Calculated properties

- scheelite-type YVO4: G0W0 with the Bethe-Salpeter equation (from r2SCAN) calculated optical gap E_opt from G_0W_0 plus the Bethe-Salpeter equation 3.62 eV, lowest direct exciton energy (G0W0+BSE) 3.62 eV, calculated E_b of the optical-gap exciton 1.18 eV; vs measured: YVO4 (I41/amd): band gap = 3.8 eV
- B1 F1 Mg1 O2 (space group No. 14): G0W0 with the Bethe-Salpeter equation (from r2SCAN) (remark: estimated for the indirect exciton, with the direct one at 10.04 eV) calculated optical gap E_opt from G_0W_0 plus the Bethe-Salpeter equation 9.81 eV
- Be1 C2 Ca1 O6 (space group No. 20): G0W0 with the Bethe-Salpeter equation (from r2SCAN) (remark: estimated for the indirect exciton, with the direct one at 6.85 eV) calculated optical gap E_opt from G_0W_0 plus the Bethe-Salpeter equation 6.71 eV
- alpha-NbO2 (space group I41/a): G0W0 with the Bethe-Salpeter equation (from r2SCAN) (remark: estimated for the indirect exciton, with the direct one at 1.13 eV) calculated optical gap E_opt from G_0W_0 plus the Bethe-Salpeter equation 0.99 eV; vs measured: band gap = 0.88 eV
- SrHgSb2O7 (space group Imma): G0W0 with the Bethe-Salpeter equation (from r2SCAN) (remark: estimated for the indirect exciton, with the direct one at 3.23 eV) calculated optical gap E_opt from G_0W_0 plus the Bethe-Salpeter equation 3.01 eV
- Ac2NI3 (space group Pbcn): G0W0 with the Bethe-Salpeter equation (from r2SCAN) calculated optical gap E_opt from G_0W_0 plus the Bethe-Salpeter equation 3.86 eV, lowest direct exciton energy (G0W0+BSE) 3.88 eV, calculated E_b of the optical-gap exciton 0.35 eV
- perovskite LaRhO3: G0W0 with the Bethe-Salpeter equation (from r2SCAN) calculated optical gap E_opt from G_0W_0 plus the Bethe-Salpeter equation 1.48 eV, lowest direct exciton energy (G0W0+BSE) 1.48 eV, calculated E_b of the optical-gap exciton 0.16 eV; vs measured: band gap = 1.6 eV
- Cs1 F5 Ti1 (space group No. 62): G0W0 with the Bethe-Salpeter equation (from r2SCAN) calculated optical gap E_opt from G_0W_0 plus the Bethe-Salpeter equation 5.76 eV, lowest direct exciton energy (G0W0+BSE) 5.76 eV, calculated E_b of the optical-gap exciton 2.99 eV